HSE06 run on Cs2AgBiCl6 double perovskite finished: calculated band gap = 2.72 eV [lab value: band gap 2.77 eV (elpasolite (double perovskite), powder, indirect)]
PBEsol run on Al8P5Sb3 (space group Amm2) finished: hole mass (harmonic mean over directions) = 0.342 m_e, shear modulus (Hill average) = 37.39 GPa, Young's modulus (Hill average) = 95.55 GPa, Poisson's ratio (Hill average) = 0.278, Vickers hardness (empirical estimate) = 5.647 GPa
PBEsol+DMFT run on Ba3NiO4 (space group R-3c), +0.5% (0001) biaxial strain finished: largest lasting moment of a d shell in the paramagnet = 1.876 μB, largest instantaneous moment of a d shell = 1.921 μB
r²SCAN+rVV10 run on ZnAl2Se4 (space group R-3m) (remark: doubtful: it includes the strain energy of another functional's geometry) finished: energy of formation = -0.88 eV per atom
r2SCAN run on BaLi4Sb2 (space group R-3m) finished: density = 3.905 g/cm³, mean distance to the nearest neighbour = 2.910 Å, lattice constant a = 4.773 Å, lattice constant c = 26.42 Å, mean distance from the Li site to its first shell of neighbours = 2.984 Å
PBEsol run on Ce2CoGe (space group P21/m), cell parameters taken from Ce2IrGe finished: mean distance to the nearest neighbour = 2.729 Å, mean distance from the Co site to its 9 nearest neighbours = 2.904 Å
r2SCAN run on Al5RhPt2 (space group P3m1) finished: volume = 15.1 Å³ per atom
SevenNet-0+D3(BJ) (machine-learned potential) run on Cu4UO5 (space group I4/m) finished: energy of formation = -1.27 eV per atom
SevenNet-l3i5 (machine-learned potential) run on PdGe3P4 (space group I-42m) finished: elastic constant C44 = 16.54 GPa, Poisson's ratio (Hill average) = 0.408, longitudinal speed of sound in a polycrystal = 4.717 km/s, transverse speed of sound in a polycrystal = 1.856 km/s, elastic Debye temperature = 227.8 K
LAK run on PbSO3 (space group P21/m), under +1.2% shear between [010] and [100] finished: mean electron mass = 0.69 electron masses
r²SCAN+D3(BJ) run on C10H8N2 (space group P21/c) (remark: doubtful) finished: hole mass (harmonic mean over directions) = 3.989 m_e
HSE06 run on Ag3LaGa2O6 (space group C2/m), -2% uniaxial strain along [100] (remark: doubtful) finished: hole mass (harmonic mean over directions) = 1.210 m_e
mBJ run on zinc-blende MgSe, -3% (001) biaxial strain finished: calculated smallest direct gap = 4.025 eV [lab value: unstrained MgSe (zinc blende, F-43m): band gap 4.05 eV (300 K)]
WC run on NaBrF2 (space group R-3m), -2.4% (0001) biaxial strain finished: volume = 18.2 Å³ per atom
HSE06 run on Zr2CoNiSi2 (space group C2/m), uniaxial [100] strain of +0.75% finished: calculated band gap = 0.00 eV
HSE06 run on Cd5Sn3 (space group P4/mmm), cell parameters taken from In5Sn3 (remark: doubtful: it relaxed to a cell whose proportions differ from the given one's by over 8%) finished: density of states within about 0.2 eV of the Fermi level = 0.382 states/eV per atom
AM05 run on Ru3Pd3Al5Ga (space group Cmm2) finished: density of states within about 0.4 eV of the Fermi level = 0.242 states/eV per atom
PBEsol run on Ge6TeSe3S2 (space group P1), (001) biaxial strain, ε_∥ = -3%, ε_⊥ = 0 finished: mean distance to the nearest neighbour = 2.559 Å, shortest distance from Ge to its first shell of neighbours = 2.475 Å, longest distance from Ge to its first shell of neighbours = 3.049 Å
HSE12 run on CsY2TlTe4 (space group P-6m2), +2.4% (0001) biaxial strain finished: calculated band gap = 1.98 eV
PET-OMat-S (machine-learned potential) run on TiMnIrRu (space group P-43m) finished: volume = 14.4 Å³ per atom
TM run on η-AuSn4 (space group Ccce), input structure: Ccce (No. 68) finished: density of states within about 0.2 eV of the Fermi level = 0.440 states/eV per atom
PBEsol run on Mn3CdGe2 (space group P6/mmm) finished: elastic constant C44 = 69.93 GPa, Poisson's ratio (Hill average) = 0.260, longitudinal speed of sound in a polycrystal = 5.073 km/s, transverse speed of sound in a polycrystal = 2.888 km/s, elastic Debye temperature = 381.3 K
PBEsol run on TiMoRu2 (space group P4/mmm), +1.6% (100) biaxial strain (remark: doubtful: the average over energy may be far from the value at the Fermi level itself, and can even change the other way) finished: density of states within about 0.2 eV of the Fermi level = 0.768 states/eV per atom
GAM run on Co2NiGa (space group P4/mmm) finished: energy of formation = -0.23 eV per atom
PBEsol run on Ti3TaAl2N2 (space group P3m1) finished: density of states within about 0.4 eV of the Fermi level = 0.421 states/eV per atom
M06-SX run on Mn2CrSe4 (space group P-42m) (remark: doubtful) finished: largest spin moment on one atom = 4.400 μB
LDA run on A15 Cr3Ge, uniaxial [111] strain of +0.5% finished: density of states within about 0.2 eV of the Fermi level = 0.753 states/eV per atom
HSE06 run on Ga2S2Te (space group I41md) finished: calculated band gap = 3.08 eV
PBEsol run on Ba3RuSb2O6 (space group P-3m1) finished: energy of formation = -1.73 eV per atom
rev-vdW-DF2 run on Mg2HfZrN4 (space group P2/m), +1% (001) biaxial strain (remark: doubtful) finished: mean electron mass = 0.38 electron masses
PBEsol run on BaSrHgGe (space group P-43m) (remark: doubtful) finished: energy relative to the F-43m order = 57.64 meV/atom
rVV10 run on V2ReS3Se3 (space group Cm), cell parameters taken from Mo2ReS3Se3 finished: density of states within about 0.2 eV of the Fermi level = 0.275 states/eV per atom, spin polarisation near the Fermi level = -44.51 %, largest spin moment on one atom = 0.522 μB